Calculated properties

HSE06@PBE gives Mg6S4SeTe in P3m1 a calculated VBM–CBM gap of 1.98 eV.
LDA predicts that TaMo₃S₈ in Imm2 (under biaxial strain of -0.75% in the (010) plane) has a calculated VBM–CBM gap of 0.00 eV.
GW (G₀W₀@PBE) predicts that matlockite-type PbFBr has a calculated VBM–CBM gap of 4.01 eV.
PBE predicts that Pb₂ZrSnO₆ in P4mm has a calculated VBM–CBM gap of 2.41 eV.
PBEsol gives cubic caesium lead fluoride a calculated VBM–CBM gap of 2.83 eV.
MS2 gives KAu₃O₂ in P3̄m1 (at the lattice parameters of RbAu₃O₂) a calculated VBM–CBM gap of 1.85 eV.
In experiments on unstrained ZrS (NaCl type, Fm-3m), the band gap is 0 eV (a metal, no gap). AM05 gives zirconium monosulfide (ZrS) in P6̄m2 (at the lattice parameters of TiS) a calculated VBM–CBM gap of 0.00 eV.
PBEsol predicts that InAlO₃ in P6₃/mmc (under biaxial strain of +0.75% in the (0001) plane) has a calculated VBM–CBM gap of 2.22 eV.
HSEsol gives Sn₆P₃I₂Cl in C2/m (under an applied pressure of 0.5 GPa) a calculated VBM–CBM gap of 0.00 eV.
As measured, unstrained GaN (2H, P63mc) has a band gap of 3.4 eV. PBE predicts that wurtzite GaN in P63mc (-1% uniaxial strain along [0001]) has a calculated VBM–CBM gap of 2.01 eV.
When unstrained GeSe2 (amorphous) is measured, the optical gap is 2.2 eV (optical absorption). HSE06 predicts that CdI2-type germanium(IV) selenide (at the lattice parameters of SnSe₂) has a calculated VBM–CBM gap of 0.00 eV.
PBE gives SnGe₂N₄ in R3m (under biaxial strain of +2.4% in the (0001) plane) a calculated VBM–CBM gap of 0.38 eV.